Computed values

BCl3 adsorbate on hydroxylated α-phase Al2O3(0001) with surface densities of 5.1 nm⁻² terminal OH and 5.1 nm⁻² bridging OH, coverage 0.73 per nm², reacted: split into BCl2 (on O) and Cl (on Al), 1 B-Cl bond opened by HSE06-D3//r2SCAN+rVV10 (remark: not checked against measurements; other products may be lower) -> reactive adsorption energy from the gas (negative if exothermic) -2.34 eV
boron at the coincidence-lattice interface of rhodium (111) with the oxygen-terminated (0001) face of α-quartz SiO2, one solute atom per 0.81 nm², with SiO2 strained -1.5% and -1.5% to fit a 13:4 surface-cell match at 13.9° rotation by PBEsol (remark: the same calculation in r2SCAN missed its lab check; an idealized interface, with no sites tried inside the SiO2; a lower, rearranged form isn't counted; the fracture surfaces are metastable; the bare oxygen-rich face may have a lower form) -> Rice-Wang change in the work of separation per solute atom (negative if embrittling) (solute on the Rh fracture surface) 1.26 eV
GaP, H–vacancy defect pair (H(i)–V(Ga)), charge -2, atom: P with 3 Ga at 2.31 to 2.32 Å, 2.2 Å from the defect by HSE06 ΔSCF on r2SCAN geometries (remark: such values missed their lab check, which had only other elements; one k-point can split like atoms by about 0.3 eV) -> core-level P 2p binding-energy shift (relative to the perfect crystal) -1.40 eV
symmetric Σ9 (221)[1-10] tilt boundary with W-for-Ru substitution in RuAl (CsCl prototype), boundary loaded with 1.25 solute atoms per nm² by RPBE (remark: not checked against measurements) -> segregation energy from the same sort of site in bulk RuAl (negative if bound) (most stable site) -0.98 eV
amorphous SiO2 with 1.4 free OH per nm², etch step (*O)SiF3 + H2O(g) → *OH + SiF3(OH)(g) (H2O breaking the last Si-O back bond; once the site has reacted with 2 HF), at the Si that starts bonded to F at 1.56, F at 1.57, F at 1.58 and O at 1.59 Å, whose 1.59 Å bond breaks, 1.45 nm² cell by r2SCAN+rVV10 (remark: not checked against measurements; one patch of a glass that a learned potential made; one site of one small amorphous model; the surface is metastable, as it has a lower form) -> adsorption energy before reaction (negative if bound) -0.63 eV, reaction energy (from the separated reactants to the separated products) 0.43 eV, reaction energy (from the separated reactants to the adsorbed products, before desorption) -0.47 eV, desorption energy of the gaseous product 0.90 eV
reaction of adsorbed Ni(tmeda)Cl2 with adsorbed Al(C2H5)3 to give adsorbed Ni(tmeda)Cl and adsorbed Al(C2H5)3Cl on Al-terminated Ni2Al3(10-11), tmeda: tetramethylethylenediamine by harmonic transition-state theory on optB88-vdW//rev-vdW-DF2 (remark: the same calculation in rev-vdW-DF2 missed its lab check on barriers; only an estimate, as no saddle converged; a reactant or product has no intact minimum) -> log10 of the backward rate constant in s⁻¹ (300 °C, per site at unit coverages) 4.3
clean W(100), one impact of a neutral 25 eV He atom, 0 K slab, normal-incidence trajectory whose line lies 0.90 Å from one W at the top and 1.31 Å from another W 1.5 Å under the top, taken at the projectile's force maximum by PBEsol on r2SCAN geometries (remark: not checked against measurements; one trajectory, not a mean) -> potential energy (relative to the slab at rest and the projectile far away) 19.29 eV
Si–O bond breaking by H2O in aqueous solution for Si(CF3)(OH)2–OSiH3, a cluster model of a low-k dielectric film or silane monolayer, 3 additional explicit water molecules, pure water, associative mechanism by ωB97M-V/SMD//B3LYP-D4 (remark: this method missed its lab check; in ωB97M-V/SMD it lies below a neighboring minimum, so is no barrier from that side) -> Gibbs energy of the second transition state relative to the separated reactants (H transfer, 25 °C) 35.5 kJ/mol, Gibbs energy of the third transition state relative to the separated reactants (H transfer, 25 °C) 36.4 kJ/mol
(0001) face of beta-Si3N4 carrying 6.0 NH2 sites and 6.0 NH sites per nm², band of the bend of NH bonded to two Si (one mode per cell) at the reacting site after the step N-HfCl(NH2)2* + NH3 → N-Hf(NH2)3* + HCl (earlier: HfCl4 binds at N-H and loses Cl as HCl, then NH3 replaces the grafted group's Cl with NH2, releasing HCl (twice)), simulation cell of 1.5 nm² by PBEsol (remark: not checked against measurements; the product may have lower forms) -> infrared intensity (per cell, field normal to the surface) 0.0 km/mol
monoclinic Ga2O3, vacancy–F defect pair (V(Ga)–F(O)), mean bond lengths 1.84 Å to the 4 O neighbours of the Ga site and 1.91 Å to the 3 Ga neighbours of the O site, net magnetization 3 μB at charge +1 and 2 μB at charge 0, metastable configuration of charge +1 by r2SCAN (remark: one charge would lose its carrier to a band) -> mass-weighted displacement ΔQ between the charge states (+1/0) 2.16 amu^½ Å, largest displacement of an atom between the charge states (+1/0) 0.17 Å
monoclinic HfO2 (space group P21/c), Al on Hf's site next to W on Hf's site, charge -1, spin 1, about C1 symmetry, nucleus: W with 7 O at 2.04 to 2.20 Å, part of the defect and with the most spin by PBEsol on HSE06 geometries (remark: transition-metal guests' couplings missed their lab check; the orbital term is left out, and may be large; the isotropic part lacks core polarization) -> axial ¹⁸³W hyperfine coupling b (A∥ = a + 2b) -9.35 MHz
H loss from SiH3N(C(CH3)(NCH(CH3)2))(CH(CH3)2)* on Co(0001) to give SiH2N(C(CH3)(NCH(CH3)2))(CH(CH3)2)* and H* by RPBE//rev-vdW-DF2 (remark: the path may rise further; it probably has a faster way to split; only an estimate, as no saddle converged; further bonds break past the saddle) -> energy of the transition state relative to the gas-phase reactant 1.27 eV